Crystal & Space group & Functional & Electron effective mass m* [m₀] \\
\hline
Fr3K2H5 & C2/m & r2SCAN+rVV10 & 0.46 \\
Rb3Cl2F & Immm & r2SCAN+rVV10 & 0.46 \\
BaSr3Cl8 & Pm-3m & r2SCAN+rVV10 & 0.74 \\
Ce2HCl3 & C2/m & r2SCAN+U & 8.70 \\
Cs2AgICl6 & I4/mmm & r2SCAN+rVV10 & 0.13 \\
YInGa2S6 & C2/c & r²SCAN & 0.32 \\
RbKS & Pnma & r2SCAN+rVV10 & 0.33 \\
C14H16O2 & P-1 & r2SCAN+rVV10 & 8.40 \\